First-principles data

GaN (gallium nitride) in P6_3mc, ordered alloy with aluminum at a site fraction x = 1/4 on the gallium sublattice, wurtzite structure, neutral Ga3AlN4 cell of symmetry P3m1, Al fills whole (0001) planes, in tension along [0001], other stresses relaxed; r2SCAN; deformation energy ΔE at 1% strain in tension 1.2 meV/atom; deformation energy ΔE at 2.5% strain in tension 7.8 meV/atom; deformation energy ΔE at 5% strain in tension 30.9 meV/atom; deformation energy ΔE at 7.5% strain in tension 68.1 meV/atom; deformation energy ΔE at 10% strain in tension 117.1 meV/atom; deformation energy ΔE at 12.5% strain in tension 174.6 meV/atom
elementary step CH2CHCH2* + * → CH2CHCH* + H* on Ni(111); harmonic transition-state theory on RPBE//rev-vdW-DF2; log10 of the forward rate constant in s⁻¹ at 200 °C 7.5; log10 of the forward rate constant in s⁻¹ at 300 °C 8.5; log10 of the forward rate constant in s⁻¹ at 400 °C 9.2; common logarithm of the rate constant of the back reaction in s⁻¹ per site, at 300 °C and unit coverages 8.5
SiOCH model surface of methylated a-SiO2 (2.8 Si-CH3/nm², 1.4 OH/nm²), reaction O-H* + SiH2I2 → O-SiH2I* + HI, 1.45 nm² cell; optB88-vdW//r2SCAN+rVV10 (remark: not checked against measurements; one patch of a glass that a learned potential made; the slab may have a lower form); reaction energy to the adsorbed products, relative to the separated reactants -0.87 eV; energy of the separated products relative to the separated reactants -0.65 eV; byproduct desorption energy, E_des 0.23 eV
gas-phase reaction CBr3 → CBr2 + Br; ωB97M-V//PBE0-D3(BJ); bond-breaking enthalpy at 298 K 217.4 kJ mol⁻¹; reaction free energy at 298 K and 1 bar 180 kJ mol⁻¹; reaction free energy at 500 K and 1 bar 154 kJ mol⁻¹; reaction free energy at 700 K and 1 bar 128 kJ mol⁻¹
clean Ru(0001), reaction Ru(PhEt)(Et-chd) → Ru(PhEt)* + Et-chd* (Ru(PhEt)(Et-chd) = (1-ethyl-1,4-cyclohexadiene)(ethylbenzene)ruthenium) at a full inhibitor layer of butylphosphonic acid (bound by BuPO3H2 → PC4H10O3* + ½ H2; 5.7 per nm²), less one molecule per cell,, 1.57 nm² cell, gas at 10 Pa; transition-state theory on r2SCAN+rVV10 (remark: not checked against measurements; from a constrained structure, not a true saddle; the final products' energy is unknown; the inhibitors move aside, over an unknown barrier; the reference layer relaxed to a lower form; with estimated vibrations); log10 of the net turnover frequency in s⁻¹ at 150 °C, neglecting competing reactions -81.8; log10 of the net turnover frequency in s⁻¹ at 250 °C, neglecting competing reactions -66.3; log10 of the net turnover frequency in s⁻¹ at 350 °C, neglecting competing reactions -55.6
CH3C(CH)CH2* → CH3C(C)CH2* + H* on the Al-terminated Al3Ta(110) surface; rev-vdW-DF2 (remark: this method missed its lab check); ETS − EIS, with the adsorbed reactant as initial state 0.79 eV
hydroxylated wurtzite ZnO(0001), with 5.6 bridging OH per nm², surface O atom (bonded to H and 2 Zn; donating an H bond to O; 0.2 Å above the adsorbate-free surface's top heavy atom) beside reacted EtOH (split into C2H5O (on Zn) and H (on O)), coverage 0.92 per nm²; r2SCAN ΔSCF on r2SCAN+rVV10 geometries (remark: the slab has an unscreened polarization field; other products may be lower); screening component of the substrate-referenced oxygen 1s binding-energy shift 0.89 eV
Li adatom on free-standing 1H-MoSe2 monolayer with a MoSe_3 vacancy cut from the upper face, one Mo removed with three of its Se neighbours; r2SCAN+rVV10 (remark: this method missed its lab check); Eb at the lowest-energy site, relative to the free atom (positive = bound) 2.75 eV; ΔETS for atom permeation, referenced to the gas-phase atom -2.49 eV; energy at the most stable site relative to bulk Li -1.13 eV; transition-state energy of through-layer migration, bulk lithium as reference -0.87 eV; energy of the most strongly bound site measured from the adatom state on the pristine sheet -1.15 eV; relative energy of the pass-through transition state (zero: adatom on pristine sheet) -0.89 eV
amorphous Ga-Zn mixed oxide with a molar Ga-to-Zn ratio of 5:1, O atom (bonded to 3 Ga at 1.82 to 1.97 Å), defect-free, quenched sample 2; r2SCAN (remark: such values missed their lab check; a learned potential made the glass); ¹⁷O quadrupolar coupling constant C_Q 4.88 MHz; electric field gradient asymmetry parameter 0.22
aqueous conversion of C4H5O4⁻ (singlet, protonated at carboxyl O) to C4H5O4⁻ (singlet, closed by a hydrogen bond from an acidic OH to another of its oxygens, protonated at carboxyl O), ligand, in any protonation state: succinate; ωB97M-V/SMD//B3LYP-D4 with no outer waters (remark: not checked against measurements); ΔG° at 25 °C -16.4 kJ mol⁻¹
slab model of the orthorhombic Pca21 Hf0.5Zr0.5O2 (111) surface (free-standing, 5 cation layers), polar axis c, Hf and Zr in alternate planes, with 5 H2O taken up on each face per 45 Å² cell; r2SCAN+rVV10 (remark: not checked against measurements); mean Bader charge on H2O bonded to 1 cation at the positive polar face -0.02 e
a-InGaZnO4 model prepared by cooling at 270 K/ps, O atom (bonded to 3 In and 1 Zn; 2.96 Å from the defect) at an O vacancy holding one H (charge +1; as H on metal; the missing O was bonded to 1 In, 1 Ga and 1 Zn; nearest metals Ga at 1.8 Å, Zn at 1.9 Å, In at 2.2 Å, Zn at 3.2 Å and Ga at 3.2 Å); LAK on r2SCAN geometries (remark: such values missed their lab check; a learned potential made the glass); ¹⁷O quadrupolar coupling constant C_Q 1.75 MHz